Task: estimate the r2SCAN result for monoclinic Sr₂PdZn₂ (C2/m, no. 12).
Answer: real part of the dielectric constant at a wavelength of 633 nm -7.4 and imaginary part of the dielectric function at 633 nm 11